First-principles data

[full matrix elements in PBEsol, on HSE06's bands] tungsten(IV) selenide (WSe2) in P-6m2, carriers: electrons: electron mobility from full matrix elements = 1400 cm²/(V s)
[full matrix elements in PBEsol, on HSE06's bands] carborundum (SiC) in P42/mnm, carriers: electrons: electron mobility from full matrix elements = 1700 cm²/(V s)
[full matrix elements in PBEsol, on HSE06's bands] tetraaluminium tricarbide (Al4C3) in P-3m1, carriers: electrons: electron mobility from full matrix elements = 810 cm²/(V s)
[full matrix elements in PBEsol, on HSE06's bands] Si2BP in I-42d: electron mobility from full matrix elements = 1000 cm²/(V s)
[full matrix elements in PBEsol, on HSE06's bands] BeSi5C4N2 in P-4m2, carriers: electrons: electron mobility from full matrix elements = 1300 cm²/(V s)
[full matrix elements in PBEsol, on HSE06's bands] aluminium antimonide (AlSb) in F-43m, carriers: electrons: electron mobility from full matrix elements = 360 cm²/(V s)
[full matrix elements in PBEsol, on HSE06's bands] TlHoTe2 (thallium holmium telluride) in R-3m: electron mobility from full matrix elements = 37 cm²/(V s)
[full matrix elements in PBEsol, on HSE06's bands] NaInO2 in R-3m, carriers: electrons: electron mobility from full matrix elements = 230 cm²/(V s)
[full matrix elements in PBEsol, on HSE06's bands] hexagonal triberyllium dinitride, carriers: electrons: electron mobility from full matrix elements = 400 cm²/(V s)
[full matrix elements in PBEsol, on HSE06's bands] NaHoS2 (sodium holmium sulfide) in R-3m, carriers: electrons: electron mobility from full matrix elements = 56 cm²/(V s)
[full matrix elements in PBEsol, on HSE06's bands] LiAlC (lithium aluminum carbide) in Pnma, carriers: electrons: electron mobility from full matrix elements = 1000 cm²/(V s)
[full matrix elements in PBEsol, on HSE06's bands] 2H-molybdenum(IV) sulfide in P63/mmc, carriers: electrons: electron mobility from full matrix elements = 130 cm²/(V s)